r2SCAN with HSE06 band edges predicts that Cl on O's site in Ti2O(PO4)2 in P-1 (site 2i at 0.13 0.78 0.98, in the growth that favours it most) (remark: further charges may be stable) has a formation energy with Fermi level at valence band top (charge +1) of -2.48 eV and a formation energy with Fermi level at valence band top (charge 0) of 1.06 eV.

PBE0 predicts that the tantalum–yttrium complex (Ta_Hf–Y_Hf) in ferroelectric orthorhombic HfO2 has a transition level above valence band (+1/0) of 0.82 eV and a transition level above valence band (0/-1) of 5.20 eV.

r2SCAN meta-GGA predicts that LuSiTi(100) in #129 (LuSiTi-terminated, with LuSiTi beneath) has a work function of 3.7 eV.

r2SCAN meta-GGA gives GdGe2Ru2(001) in #139 (terminated by a half layer of Gd, with Ge beneath) an outer atoms move out from slab middle (Gd) of -0.54 Å.

HSE06 hybrid DFT gives F6SiV(11-20) in #148 (F-terminated, with F and F beneath, from the bulk band edges) an ionization energy of 6.6 eV.

r2SCAN meta-GGA predicts that the (101) surface of Eu3Al2P4 in C2/c (ending in Al over P) has a tensile surface stress averaged over directions of 0.2 N/m.

r2SCAN with HSE06 band edges predicts that a fluorine-for-sulfur substitution in ordered AgGaSe0.5S1.5 in #5 (4c lattice site at (0.25, 0.23, 0.29) in reduced coordinates) has a transition level above valence band (+1/-1) of 1.56 eV and a transition level below conduction band (+1/-1) of 0.47 eV.

r2SCAN meta-GGA gives a small electron polaron in H6NaRuY in #216 (remark: no self-trapped carrier was found) a trapping energy of 0.00 eV.

r2SCAN meta-GGA gives Au2Ho(001) in #139 (Au-terminated, with Ho beneath) an outer atoms move out from slab middle (Au) of -0.02 Å.

r2SCAN meta-GGA gives scheelite O4ScV(101) (ScO-terminated, with O beneath) a tensile surface stress averaged over directions of 0.1 N/m.

r2SCAN+rVV10 with HSE06 band edges gives interstitial arsenic in AsCsSe2 in #61 (under the most favorable growth conditions for the defect) (remark: further charges may be stable; From another starting structure this defect rearranged the whole cell, so a lower form exists, its energies are upper limits, and its levels may be wrong) a formation energy with Fermi level in mid gap of 1.43 eV.

r2SCAN meta-GGA predicts that SeSiZr(001) in #129 (Se-terminated, with Zr beneath) has a tensile surface stress averaged over directions of 1.8 N/m.

r2SCAN with HSE06 band edges predicts that interstitial Ge in GeSiS4 in I-4 (in the growth that favours it most) (remark: further charges may be stable) has a formation energy with Fermi level at valence band top (charge -2) of 7.82 eV.

r2SCAN meta-GGA gives Dy2S5Zr(110) in #62 (S-terminated, with 2 S beneath) an outer atoms move out from slab middle (S) of -0.05 Å.

r2SCAN meta-GGA gives CuGeHf(001) in #62 (Cu-terminated, with Ge beneath) a surface energy of 1.8 J/m².

r2SCAN with HSE06 band edges gives a calcium-for-indium substitution in GaInO4Zn in #160 (remark: further charges may be stable) a transition level above valence band (0/-1) of 0.65 eV and a transition level below conduction band (0/-1) of 2.36 eV.

HSE06 hybrid DFT gives an aluminum-for-silicon substitution in La2O5Si in #15 (remark: further charges may be stable) a transition level above valence band (+1/-1) of 0.71 eV and a transition level below conduction band (+1/-1) of 5.57 eV.

r2SCAN meta-GGA predicts that the calcium–strontium complex (Ca_Zr–Sr_Zr) in monoclinic O2Zr in #14 (remark: the host may rearrange around Ca_Zr–Sr_Zr(+1); a lower state of Ca_Zr–Sr_Zr(+1) may be missing; the host may rearrange around Ca_Zr–Sr_Zr(0)) has a transition level above valence band (+1/0) of 0.16 eV.

HSE06 hybrid DFT predicts that Cu2GeS4Sr(10-10) in #154 (terminated by a half layer of S, with Ge beneath, from the bulk band edges) has an electron affinity of 3.1 eV.

HSE06 hybrid DFT gives chromium in an interstitial position in Dy2O3 in #206 (remark: further charges may be stable) a zero phonon line (hole capture at charge +2) of 3.01 eV, a relaxation energy (hole capture at charge +2) of 1.81 eV, a mean phonon energy (hole capture at charge +2) of 48 meV, a lower bound on the Huang Rhys factor (hole capture at charge +2) of 37.5, a classical barrier to nonradiative capture (hole capture at charge +2) of 0.20 eV and an emission peak if radiative (hole capture at charge +2) of 1.20 eV.

r2SCAN meta-GGA gives a neutral hafnium vacancy in HfNi2Si2 in #139 (Hf-rich) a formation energy of 4.0 eV.

HSE06 hybrid DFT predicts that PtSeTe in #11 has a calculated layer band gap of 1.31 eV.

r2SCAN+rVV10 with HSE06 band edges predicts that a bromine-for-sulfur substitution in InSSb in #12 (remark: further charges may be stable) has a transition level above valence band (+1/-1) of 1.05 eV and a transition level below conduction band (+1/-1) of 0.36 eV.

r2SCAN meta-GGA gives InIrO6Sr2 double perovskite(010) (O-terminated, with O beneath) a moment within spheres of topmost atoms (Ir) of 0.87 μB.